Computed values

r2SCAN gives Fe3Co3Ni in I4mm a volume of 11.2 Å³ per atom. PET-OMAD-S (machine-learned potential) gives Pb3CdS2Te2 in Pm a bulk modulus of 46 GPa. WC gives a neutral vacancy on the Ag sublattice in BaLa3Ag4 in P4/mmm (32 atoms per supercell) a density of states within about 0.4 eV of the Fermi level of 1.080 states/eV per atom. HSE06 gives the (11-20) surface of Zn2InSb2 in P-3m1 (8.6 Å thick) (remark: doubtful: it includes the strain energy of another functional's geometry) a surface energy of 0.40 J/m². r2SCAN gives LaAl2Ge2 in P-3m1 a density of states within about 0.4 eV of the Fermi level of 0.349 states/eV per atom. HSE06 predicts that a Ga-on-Ge substitution (site 1 of 2) in La8Ge5Bi in I-4 (1 of 10 replaced) has a density of states within about 0.4 eV of the Fermi level of 0.470 states/eV per atom. PBEsol gives CoPd in Pmma a volume of 12.7 Å³ per atom. r2SCAN predicts that the (010) surface of Zr3Ru2Si4 in C2/m (4.0 Å film) has a mean distance to the nearest neighbour of 2.462 Å, a distance between the film's outermost nuclei of 2.336 Å and a shortest distance between two atoms of 2.340 Å.